First-principles data

crystal; symmetry; method; calculated VBM–CBM gap [eV]
Mg2NiO3; Immm, no. 71; GW (G0W0@r²SCAN); 5.12
BaGa(PO4)2; C2/m, no. 12; HSE06; 0.00
CsRb3Cd2Ge2; Pm; HSE06; 0.56
NaTlIn2Br8; R32, no. 155; HSE06; 4.09